Crystal  Space group  Theory  Intensity reflection coefficient at 450 nm [%]  Intensity reflection coefficient at 550 nm [%]  Intensity reflection coefficient at 633 nm [%]  Intensity reflection coefficient at 650 nm [%]
NiSbP  P213  r2SCAN  61  61  62  61
Mn$_{2}$Pt$_{6}$B  Fm$\bar{3}$m, no. 225  r2SCAN  56  62  63  63
Co2Ni2Rh  C2/m  r2SCAN  66  66  67  67
La$_{4}$Ni$_{3}$Ga  Pmm2, no. 25  r2SCAN  58  56  56  57
YScPTe  R3m, no. 160  r2SCAN  34  31  39  39
SrMn3Ge2  P63/mmc  r2SCAN  36  41  38  38
YbPd$_{2}$Si  Pnma, no. 62  r2SCAN  45  53  51  51
BaGaGe  P63/mmc  r2SCAN  40  42  42  41
Li$_{2}$CdGe  Fm$\bar{3}$m, no. 225  r2SCAN  76  75  61  58
La3Pt4Au2  C2/m  r2SCAN  48  48  46  46
Sr2ZnAl3  Cm  r2SCAN  58  59  57  55
MgSc$_{4}$Se$_{5}$  I4/m, no. 87  r2SCAN  8  18  53  56
ScFeOs  Imma  r2SCAN  55  57  60  61
La$_{2}$Zn$_{4}$GaSi$_{3}$  P$\bar{4}$m2, no. 115  r2SCAN  57  57  56  56
Ba2Si3  Cmcm  r2SCAN  41  31  28  29
TiNb$_{2}$Ir  Ama2, no. 40  r2SCAN  63  65  66  66
Ge  I4/mmm  r2SCAN  52  46  42  41
Y$_{3}$PdZn$_{3}$Ge$_{2}$  P$\bar{6}$2m, no. 189  r2SCAN  50  47  49  49
TaNiPtZn  F$\bar{4}$3m, no. 216  r2SCAN  47  55  51  50
MgCu$_{5}$Au$_{7}$  Imm2, no. 44  r2SCAN  56  66  74  76
ScZn2  Imma  r2SCAN  40  47  58  59
Ca2NiAsN  P4/mmm  r2SCAN  50  49  46  46
La$_{2}$RhGa$_{4}$Sn$_{2}$  I4/mmm, no. 139  r2SCAN  55  53  56  56
Mg$_{2}$ZnGa  P2$_{1}$/m, no. 11  r2SCAN  79  72  75  74